tetragonal LaCuOS [P4/nmm, #129]
functional: r2SCAN, from the elastic constants
polycrystalline longitudinal sound velocity: 4.90 km s⁻¹
v_t (polycrystal): 2.65 km s⁻¹
Debye temperature (T_D) derived from the elastic tensor: 340 K

pyrite-type ZnSe2
functional: r2SCAN, from the elastic constants
polycrystalline longitudinal sound velocity: 4.25 km s⁻¹
v_t (polycrystal): 2.26 km s⁻¹
Debye temperature (T_D) derived from the elastic tensor: 270 K

tetragonal Sr2ZrO4 [P42/ncm, #138]
functional: r2SCAN, from the elastic constants
polycrystalline longitudinal sound velocity: 6.33 km s⁻¹
v_t (polycrystal): 3.41 km s⁻¹
Debye temperature (T_D) derived from the elastic tensor: 453 K

hexagonal La2Si3O9 [P63/m, #176]
functional: r2SCAN, from the elastic constants
polycrystalline longitudinal sound velocity: 4.96 km s⁻¹
v_t (polycrystal): 2.77 km s⁻¹
Debye temperature (T_D) derived from the elastic tensor: 376 K

monoclinic Cu2TeSe3 [Cc, #9]
functional: r2SCAN, from the elastic constants
polycrystalline longitudinal sound velocity: 3.42 km s⁻¹
v_t (polycrystal): 1.77 km s⁻¹
Debye temperature (T_D) derived from the elastic tensor: 202 K

tetragonal Sr4Ti3O10 [I4/mmm, #139]
functional: r2SCAN, from the elastic constants
polycrystalline longitudinal sound velocity: 7.62 km s⁻¹
v_t (polycrystal): 4.42 km s⁻¹
Debye temperature (T_D) derived from the elastic tensor: 627 K

Ca3ZnS4 [P-43m]
functional: r2SCAN, from the elastic constants
polycrystalline longitudinal sound velocity: 5.08 km s⁻¹
v_t (polycrystal): 1.98 km s⁻¹
Debye temperature (T_D) derived from the elastic tensor: 218 K

trigonal GaAlN2 [P3m1, #156]
functional: r2SCAN, from the elastic constants
polycrystalline longitudinal sound velocity: 8.80 km s⁻¹
v_t (polycrystal): 5.08 km s⁻¹
Debye temperature (T_D) derived from the elastic tensor: 755 K

anilite Cu7S4
functional: r2SCAN, from the elastic constants
polycrystalline longitudinal sound velocity: 4.47 km s⁻¹
v_t (polycrystal): 1.77 km s⁻¹
Debye temperature (T_D) derived from the elastic tensor: 235 K

hexagonal Mg2Sn3O8 [P63mc, #186]
functional: r2SCAN, from the elastic constants
polycrystalline longitudinal sound velocity: 6.20 km s⁻¹
v_t (polycrystal): 3.35 km s⁻¹
Debye temperature (T_D) derived from the elastic tensor: 473 K

zinc-blende BeTe
functional: r2SCAN, from the elastic constants
polycrystalline longitudinal sound velocity: 4.81 km s⁻¹
v_t (polycrystal): 2.92 km s⁻¹
Debye temperature (T_D) derived from the elastic tensor: 337 K

weberite Ca2Sb2O7
functional: r2SCAN+U, from the elastic constants
polycrystalline longitudinal sound velocity: 7.42 km s⁻¹
v_t (polycrystal): 4.32 km s⁻¹
Debye temperature (T_D) derived from the elastic tensor: 610 K